Computed values

* ordered In$_{0.5}$Ga$_{0.5}$Se (space group #187), neutral selenium antisite on the gallium site (Se$_{\mathrm{Ga}}$), 32-atom simulation cell, with respect to the elemental phases: LDA (remark: doubtful: it includes the strain energy of another functional's geometry) formation energy E$_f$ 2.11 eV
* Al3N2As (space group Imm2), neutral As vacancy, 30-atom cell, from the pure elements: MACE-MPA-0 (machine-learned potential) formation energy E$_f$ 1.93 eV